Computed values

r2SCAN predicts that RbNaLiTlF6 (space group P21) has a magnetic moment per atom of 0.0 μ_B/atom.

r2SCAN predicts that CsLuW2O8 (space group P-3m1) has a ρ of 5.29 g/cm^3, an energy relative to the most stable decomposition products of 13 meV atom⁻¹ and a cohesive energy of the solid of 6.37 eV atom⁻¹.

vdW-DF3-opt2 gives Ba8Zr3TiSe2S14 (space group Cmmm) a magnetic moment per atom of 0.0 μ_B/atom.

r2SCAN+rVV10 gives AgNb3F18 (space group R-3) (remark: the magnetic order is undecided) a magnetic moment per atom of 0.1 μ_B/atom.

the RPA on parting layers (on PBEsol's orbitals, with r2SCAN's spacing and relaxation) predicts that tetradymite-type Sb2Te2Se (space group R-3m) has an ACFDT-RPA exfoliation energy E_exf of 18.3 meV Å⁻².

rev-vdW-DF2 predicts that La6(NH2)2As5 (space group C2/m) has a ρ of 5.45 g/cm^3, an energy relative to the most stable decomposition products of 60 meV atom⁻¹ and a DOS at E_F of 0.25 per eV per atom.

r2SCAN gives the (010) surface plane of KCaBiF6 (space group Cmcm) an ionisation energy of 7.0 eV.

r2SCAN predicts that AuTiRuO6 (space group P2/m) (remark: the magnetic order is undecided) has a maximum local moment m_max of 0.82 μB, a magnetization of 0.00 T, a magnitude of the spin polarisation of the Fermi-level density of states of 0.00 % and a min(E_non-FM) − E_FM of -3 meV per magnetic atom.

PBEsol predicts that AcRh (space group P63/mmc) has an elastic shear modulus of 31 GPa and a Young modulus of 82 GPa.

r2SCAN predicts that the (01-11) surface plane of Ba2Cu3Ag14 (space group R-3m) has a γ_surf of 0.9 J/m2.

r2SCAN predicts that ZnBe4S5 (space group P21) (remark: no self-trapped carrier was found) has a self-trapping energy for holes of 0.00 eV.

r2SCAN gives Zr2Ti3Si4 (space group Pnma) a magnetic moment per atom of 0.0 μ_B/atom.

r2SCAN+rVV10 predicts that BaZn3O4 (space group P2/c) has a ρ of 5.62 g/cm^3 and a cohesive energy of the solid of 4.25 eV atom⁻¹.

r2SCAN with spin-orbit coupling predicts that WB2S4 (space group P-6) has a VB-edge spin splitting Δ_v from r2SCAN of 0.000 meV, a r2SCAN k-linear spin-splitting coefficient at the VBM of 0.00 eV Å, a proportion of Rashba-type spin texture at the VB edge calculated with r²SCAN of 0.00 %, a spin splitting at the bottom of the conduction band with the r2SCAN meta-GGA of 215 meV and a valley splitting at the valence band maximum (r2SCAN) of 0.000 meV.

r2SCAN+rVV10 predicts that ScNbC2 (space group R-3m) has an elastic shear modulus of 178 GPa and a Young modulus of 428 GPa.

r2SCAN predicts that Ba3Ca3CuSb2 (space group P-62m) has a cell volume per atom of 36 Å³/atom.

PET-MAD, by classical dynamics at 300 K predicts that Tc9Al8Ge10 (space group I4mm) (temperature: 1600) has a linear thermal expansivity at 300 K by molecular dynamics using a universal machine-learned force field of 9.2 ×10⁻⁶ K⁻¹.

r2SCAN+rVV10 gives Ta4C3Sb2 (space group P-3m1) a cell volume per atom of 16 Å³/atom.

the study of doping limits (r2SCAN+rVV10, against HSE06's band edges) gives CaMg3Se4 (space group P4/mmm) a VBM-referenced Fermi energy at the hole-doping limit of 0.05 eV, a depth of the n-type pinning level below the bottom of the conduction band of -0.39 eV and a larger of the n-type and p-type doping limits of 0.05 eV.

r2SCAN predicts that the (310) surface plane of TaTc24Sn4 (space group I-43m) has a γ_surf of 2.5 J/m2.

r2SCAN+U+rVV10 predicts that Tl2Cu3SnO6 (space group P-3m1) has a maximum local moment m_max of 0.64 μB, a magnetization of 0.00 T and a min(E_non-FM) − E_FM of -3 meV per magnetic atom.

r2SCAN predicts that Li2Nb4O11 (space group C2/c) has a formation enthalpy of -2.8 eV atom⁻¹.

r2SCAN gives the (10-10) surface plane of HfTiN2 (space group P63/mmc) a work function of 2.7 eV.

r2SCAN gives Rb6OCl4 (space group R-3c) an elastic shear modulus of 9 GPa and a Young modulus of 22 GPa.